Calculated properties

Compound	System	Method	Remark	O 1s BE shift (initial state only) vs. mean O BE of the defect-free film [eV]	Initial-state ΔBE(O 1s) vs. the same atom without the defect [eV]
InGaZnO4 in the amorphous state	O atom (bonded to 3 In and 1 Ga; 3.61 Å from the defect) at an O vacancy holding one H (charge +1; as H on metal; the missing O was bonded to 1 In and 3 Zn; nearest metals Zn at 1.9 Å, Zn at 2.0 Å, In at 2.0 Å, Zn at 2.8 Å and Zn at 3.3 Å)	DFT-r2SCAN	not checked against measurements; a learned potential made the glass; includes a lasting rearrangement of the glass; without the cell's charged background, about 0.2 eV higher per unit of positive charge; with the core hole its sign may differ	-0.01	-0.01